First-principles data

compound; space group; case; method; result
TaPt9Ga2; P4/mmm; neutral N at an interstitial site (N(i)), 24-site supercell; HSE06; density of electronic states g(E) within roughly 0.4 eV on either side of the Fermi level 0.337 states/eV per atom
Mn2Fe3Al3; Immm; -; PBEsol; "unit-cell parameter a 2.800 Å; lattice parameter b 3.946 Å; lattice parameter c 16.08 Å; ρ 6.699 g/cm^3; mean nearest-neighbour (NN) spacing 2.363 Å; shortest interatomic distance 2.312 Å"
NbWSe4; Pm; -; HISS+SOC; calculated bandgap energy 0.00 eV
Co7Ga; Fm-3m; Ge at the Ga position (GeGa), site fraction 1/4; r2SCAN; "density of electronic states g(E) within roughly 0.4 eV on either side of the Fermi level 0.769 states/eV per atom; spin polarization near the Fermi level -61.82 %; maximum local spin moment 1.904 μB"